Simulation summary

HSE06 hybrid DFT run on rhombohedral CaIrF₆ (space group R3̄, No. 148) finished: calculated band gap = 2.10 eV
r²SCAN+rVV10 run on hexagonal SrHgSn (space group P6₃/mmc, No. 194) finished: magnetic moment = 0.00 μB per atom
isotropic Eliashberg theory in r²SCAN run on cubic Ca₃Cu₄Zn₄ (space group I4̄3m, No. 217) finished: superconducting critical temperature T_c (isotropic Migdal–Eliashberg, r2SCAN, with any spin–orbit coupling correction) = 0.0 K
r²SCAN+rVV10 run on La4Ge2I3 (space group P-3m1) finished: D_calc = 5.64 g cm⁻³, energy above the lowest-energy combination of other phases = 10 meV/atom, cohesive energy = 4.67 eV/atom, DOS(E_F) = 0.35 per eV per atom
r²SCAN+U run on orthorhombic MnGa₂O₄ (space group Imma, No. 74) finished: phonon mean free path at 50% cumulative lattice thermal conductivity at 300 K (BTE, r2SCAN+U) = 123.6 nm, four-phonon contribution to the total scattering rate of heat-carrying phonons at 300 K (BTE, r2SCAN+U) = 4.8 %
r2SCAN meta-GGA run on tetragonal Sr₃TiTaO₇ (space group I4mm, No. 107) finished: D_calc = 6.17 g cm⁻³, energy above the lowest-energy combination of other phases = 17 meV/atom, cohesive energy = 6.41 eV/atom, DOS(E_F) = 0.20 per eV per atom
r2SCAN meta-GGA run on orthorhombic WCoB (space group Pnma, No. 62), (112) surface, spin polarisation off finished: workfunction = 4.89 eV
r²SCAN+rVV10 with independent particles and HSE06's gap, at 589 nm run on hexagonal InGaSe₃ (space group P6₁, No. 169) finished: birefringence at 589 nm (if below the direct band gap) = 0.082, refractive index n at 589 nm (below the direct band gap) = 2.88
r2SCAN meta-GGA run on orthorhombic TaCo₂B₃ (space group Pnma, No. 62) finished: width of the spectral range with hyperbolic behavior = 0.00 eV, chroma C* = 4, L* = 77, a* = 1, b* value = 4, lowest principal plasma energy = 2.34 eV
r²SCAN with independent particles and HSE06's gap run on monoclinic Ba₂GeTe₂Se₂ (space group P2₁/m, No. 11) finished: polarization anisotropy of the absorption onset = 0.54 eV, electronic contribution to the relative permittivity at the independent-particle level = 6.49, theoretical maximum solar cell efficiency for a film 500 nm thick = 20.8 %, absorption coefficient at 589 nm = 1.34 per μm
a learned potential, quasi-harmonic to first order, on a structure that the potential relaxed and DFT didn't run on orthorhombic ScOs₃B₄ (space group Cmcm, No. 63) finished: MLIP-predicted c-axis CTE at 300 K = 5.0 10⁻⁶/K
r2SCAN meta-GGA run on cubic Sc₂Zr₂O₇ (space group Fd3̄m, No. 227) finished: cell volume per atom = 12.1 Å³/atom